Simulation summary

Crystal	Space group	Method	Result
KVCl5	Imm2	r2SCAN+U+rVV10	hole effective mass along the a axis 3.6 m0; hole effective mass along b 42 m0; hole mass parallel to the c-axis 44 m0
Cs4Ti3S14	C2/c	r2SCAN+rVV10	hole effective mass mh* at 16° from the (100) normal 0.48 m0; hole band mass in a direction inclined at 16° to [001] 7.0 m0; hole effective mass along b 18 m0